Computed values

According to revTPSS, rhombohedral CdNa2O6Se2 (R-3m, no. 166) has a computed min. direct gap of 4.075 eV.
At the GGA-PBEsol level, monoclinic AlGaIn4Sb6 (Cm, no. 8) (+3% strain along [100], no Poisson relaxation) shows an average nearest-neighbor distance ⟨d_NN⟩ of 2.755 Å, a shortest bond length from Al to its first coordination sphere of 2.711 Å and a longest Al–neighbour distance in the first coordination sphere of 2.745 Å.